Computed values

Si16BC14N in Pmm2, (011) surface / r2SCAN meta-GGA (remark: may be polar) / surface energy σ: 3.6 J/m^2
rhombohedral InGeSe in R-3m / HSE06+D3 / net magnetic moment μ: 0.0 Bohr magnetons per atom
Fe3O2(O2)3 in R-3m / Meep, on r²SCAN / extinction ratio of the wire grid at 365 nm: 8.5 dB / pass-axis transmittance of the wire grid at 365 nm: 63 %
hexagonal Zn2Ni3O8 in P6_3mc / r²SCAN+U+rVV10 / density ρ: 5.80 g/cm^3 / energy above the convex hull of competing phases: 103 meV atom⁻¹